DFT results

- amorphous In-Ga-Zn oxide (In:Ga:Zn = 5:1:3), O atom (bonded to 1 In, 1 Ga and 1 Zn; 2.78 Å from the defect) at interstitial H (charge -1; as a hydroxyl; nearest metals Zn at 2.4 Å, Ga at 2.5 Å, In at 2.6 Å, In at 2.7 Å and In at 2.8 Å): HSE06 on r²SCAN geometries (remark: such values missed their lab check; a learned potential made the glass; metals trap two of the electrons, and in HSE06 such forms are almost never as stable as charge +1) ¹⁷O quadrupolar coupling constant C_Q 4.73 MHz
- clean Si0.5Ge0.5(001)-2×1, band of the symmetric Si-H stretch of SiH3 bonded to Si (one mode per cell) at the reacting site after the step SiH4(g) → SiH3* + H* (at the two atoms of one dimer (bare Si and bare Si)), 2.5 nm² cell: r²SCAN+rVV10 (remark: the product may have lower forms) ω_harm 2191 cm-1, band position with Morse anharmonic correction 2113 cm-1, ν̃_harm with H replaced by ²H 1560 cm-1
- polar orthorhombic Hf0.5Zr0.5O2 (space group 29) with cation-site Co at 3.12% and compensating O vacancies on 1.56% of the O sublattice, zero stress, one Zr16Hf15CoO63 special quasirandom structure (SQS): HSE06 direction-averaged clamped-strain static permittivity 22.7, ε_11^S (static, a = long axis) 19.6, strain-clamped static dielectric constant ε_bb 24.0, ε_cc(0) at fixed strain, c being the polar axis 24.3
- Ir(CH3)F5(ads) on IrAl(110) with Al/Ir termination: r²SCAN+rVV10//rev-vdW-DF2 (remark: the same calculation in rev-vdW-DF2 missed its lab check) E_form using solid Ir and CH4, HF and H2 gases as references 1.64 eV
- TiN(111) capped by 1 ML O in the next-layer N positions, with one in three O bearing H, WF6 adsorbed, surface cell area 0.93 nm²: r²SCAN+rVV10 (remark: crowded by its periodic images; the adsorbed molecule is an ion) closest F···H contact, F of the molecule to H of the surface 1.84 Å, relative lengthening of the molecule's most elongated W-F bond upon adsorption 3 %, net Bader charge on the adsorbed molecule -0.50 e
- gas-phase reaction BiMe2(NHMe) → BiMe2 + NHMe: a collision-limit estimate on ωB97M(2)//PBE0-D3(BJ) (remark: not checked against measurements) log10 k_∞ (s⁻¹), upper bound, 200 °C -4.5, log10 k_∞ (s⁻¹), upper bound, 300 °C -0.4, log10 k_∞ (s⁻¹), upper bound, 400 °C 2.4
- cubic O3Y2 (Ia-3), Gd(Y) defect, substitutional on Wyckoff letter d (multiplicity 24), surrounded by 6 oxygen atoms averaging 2.28 Å away: r²SCAN with HSE06 band edges (remark: a further charge may be stable) only stable charge state 0.00 e
- cleavage of the Si–O bond by HF in water for the Si(OH)3-OSiH3 cluster model of SiO2, 4 added explicit waters, c(etchant) = 1 mol/L, along the associative path: ωB97M-V/SMD//B3LYP-D4 (remark: this method missed its lab check; the change with temperature is unreliable) largest free energy barrier at 80 °C measured from the reactants or any preceding minimum 70.4 kJ mol⁻¹, log10(k_Eyring/s⁻¹) per bond at 80 °C with 1 mol/L etchant 2.5
- wurtzite GaN (P6_3mc), Ni(Ga) defect, charge 0, spin 3/2, about C3v symmetry, nucleus: N with 1 Ni at 1.95 Å and 3 Ga at 1.95 Å, 1.95 Å from the atom with the most spin, mean of 4 alike: HSE06 a_iso(¹⁴N) 10.4 MHz, ¹⁴N anisotropic hyperfine constant b (A∥ = a + 2b) 2.65 MHz, ¹⁴N nuclear quadrupole coupling constant 0.14 MHz, asymmetry parameter of the electric-field-gradient (EFG) tensor 0.09, net unpaired spin inside the atomic Voronoi polyhedron 0.212 electrons, local s-channel spin population (PAW-sphere projection) 0.013 electrons
- SiBCN (amorphous, 8 at% H, model formula Si28B24N54C8H10), reaction Si-C + H2 → Si-H + H-C of one molecule with one Si-C bond, attack on Si bonded to 2 N and 2 C, cleaving one typical 1.9 Å bond to C that carries 2 B and 2 Si, at 95°, 115° and 130° to that bond: r²SCAN on r²SCAN+rVV10 geometries (remark: not checked against measurements; the glass is a bond-switching model; this glass's gap and easiest reactions may be those of defects) reactant complex energy with respect to the isolated molecule and the empty glass 2.21 eV
- bare Ir(111), F atom (bonded to Ir of the surface; one of 2 alike) of the adsorbed product of the step WF5* → WF4* + F* (earlier: WF6 dissociates at its bond to F), coverage 0.98 per nm²: RPBE ΔSCF on r²SCAN+rVV10 geometries (remark: its lab check passed, but had no case like this; the product may have lower forms) F 1s BE (vs. E_F, one-point calibration to experiment) 681.82 eV
- amorphous InGaZn4O7 with an amorphous HfO2 overlayer, mean line of the regular Ga atoms inside the amorphous InGaZn4O7 in a stack: HSE06 ΔSCF (remark: one small model of the interface) E_B(Ga 2p, solid, from a-InGaZn4O7 VBM) − E_B(Ga 2p, GaCl3 gas, from E_vac) -11.08 eV